Calculated properties

Q: What does RPBE on rescaled r2SCAN geometries give for a pair of substitutional aluminum (replacing ruthenium) and interstitial oxygen atoms in ruthenium metal in P6_3/mmc (96-site supercell, 1.72 Å apart, sharing no host neighbours, O beside 3 Ru) (remark: not checked against measurements)?
A: The binding energy (positive for attraction) is 1.135 eV.